{"compound": "koutekite (Cu5As2)", "method": "the RPA on formation and cohesion (on r2SCAN's orbitals)", "RPA cohesive energy [eV atom⁻¹]": 3.13}
{"compound": "Co3Be2B", "space_group": "Cmmm", "method": "the RPA on formation and cohesion (on r2SCAN's orbitals)", "RPA cohesive energy [eV atom⁻¹]": 4.36}